Simulation summary

[r²SCAN] NaTlS2 (R-3m, no. 166): C11 = 80.8 GPa, C12 = 46.7 GPa, C13 = 24.7 GPa, C33 = 67.3 GPa, C44 = 22.2 GPa, C14 = -4.1 GPa
[r²SCAN] Ra2UO3N (Immm, no. 71): ⟨V_Bader⟩(Ra) = 28.9 Å³, ⟨V_Bader⟩(U) = 15.2 Å³, ⟨V_Bader⟩(O) = 16.1 Å³, ⟨V_Bader⟩(N) = 14.8 Å³
[r²SCAN] Co2Ni5Ir2 (P-1): shortest Ni–Ni bond length = 2.45 Å, distance between the nearest cobalt and nickel atoms = 2.46 Å, distance between the nearest cobalt and iridium atoms = 2.52 Å
[r²SCAN+rVV10] C11H9ClCuN9 (P21/m, no. 11): H 1s orbital occupancy per atom = 0.6, H 1s-band center vs. VBM (occupied states) = -6.28 eV, Cl 3p orbital occupancy per atom = 5.6, Cl 3p-band center vs. VBM (occupied states) = -3.05 eV